GGA-PBEsol run on ordered Ti0.75Zr0.25 in Cmmm finished: formation energy = 0.10 eV/atom
GGA-PBEsol run on Ta2MoCB2 in Pm finished: formation energy = -0.32 eV/atom
vdW-DF-C09 run on NaCuZnSnSe4 in I-4 finished: formation energy = -0.47 eV/atom
OFR2 run on RaHfO3 in Pm-3m finished: formation energy = -3.46 eV/atom
r²SCAN run on ordered Sn0.25Si0.375Ge0.375 in Cm finished: formation energy = 0.12 eV/atom
rev-vdW-DF2 run on Ag2Bi2O2SSe in P4mm (remark: doubtful: it includes the strain energy of another functional's geometry) finished: formation energy = -0.75 eV/atom
GGA-PBEsol run on SrCaCu2Ga2 in P-3m1 finished: formation energy = -0.29 eV/atom
HSE run on LaPdP in F-43m finished: formation energy = -1.22 eV/atom
MACE-MPA-0 (machine-learned potential) run on Ti3Se in Cmcm finished: formation energy = -0.62 eV/atom
DFT-LDA run on TiPtS2Te2 in P3m1 (remark: doubtful: it includes the strain energy of another functional's geometry) finished: formation energy = -0.75 eV/atom
PET-OMAD-S (machine-learned potential) run on Nb3Ru2Mo2 in R-3m finished: formation energy = -0.01 eV/atom
r2SCAN+D3(BJ) run on Ta2NbTiS8 in Pmm2 finished: formation energy = -1.32 eV/atom
GGA-PBEsol run on LaMo2Si2C in P4/mmm finished: formation energy = -0.55 eV/atom
PET-MAD-S 1.6 (machine-learned potential) run on ordered In0.6Al0.4P0.8Sb0.2 in R3m finished: formation energy = -0.39 eV/atom
GGA-PBEsol run on Ti4SiC3 in Pm-3m finished: formation energy = -0.45 eV/atom
SCAN run on CdPb3S2Se2 in Pmm2 (remark: doubtful: it includes the strain energy of another functional's geometry) finished: formation energy = -0.59 eV/atom